First-principles data

With one-shot HSE06 on r²SCAN+rVV10 orbitals and geometries, we obtain for a (110) slab in vacuum with 10 cation layers cleaved from bulk rock-salt AlN (space group Fm-3m) (5 adsorbed H2O per face in a 2×2 cell (46 Å²)) (remark: not checked against measurements; some molecules are loosely bound and turn easily; sensitive to the arrangement of H) an ionisation energy minus that of the adsorbate-free film (taken from the bulk valence band edge, mean of both sides) of -2.58 eV.

Calculations on a Pbcn TiO2 (100) slab model (α-PbO2 prototype, 6 cation layers, no substrate) (hkl in the 4.5 × 5.5 × 4.9 Å cell setting, 3 H2O/27 Å² adsorbed on each face) with one-shot HSE06 on r²SCAN+rVV10 orbitals and geometries (remark: not checked against measurements; some molecules are loosely bound and turn easily; sensitive to the arrangement of H) yield an ionisation energy minus that of the adsorbate-free film (taken from the bulk valence band edge, mean of both sides) of -0.84 eV.

Calculations on an isolated slab with 6 metal-atom layers built from bulk P42/nmc Hf0.5Zr0.5O2 in the (110) orientation (3.6 x 3.6 x 5.2 Å reference cell for hkl, interleaved Hf and Zr planes, top and bottom surfaces each with 2 HCl adsorbed per 26 Å² cell) with HSE06 on r²SCAN+rVV10 geometries (remark: not checked against measurements; the bare film is only metastable; it may have no barrier to the lower form; sensitive to the arrangement of H; only metastable) yield an ionisation energy minus that of the adsorbate-free film (taken from the bulk valence band edge, mean of both sides) of 0.73 eV.

Calculations on an unsupported (10-10) film of hexagonal (P-3m1) La2O3, 4 cation layers thick (indexed with a = 3.9 Å, b = 3.9 Å, c = 6.1 Å, (2×1) slab, each surface with 5 adsorbed H2O per 48 Å²) with one-shot HSE06 on r²SCAN+rVV10 orbitals and geometries (remark: not checked against measurements; the bare film is only metastable; sensitive to the arrangement of H) yield an ionisation energy minus that of the adsorbate-free film (taken from the bulk valence band edge, mean of both sides) of -0.04 eV.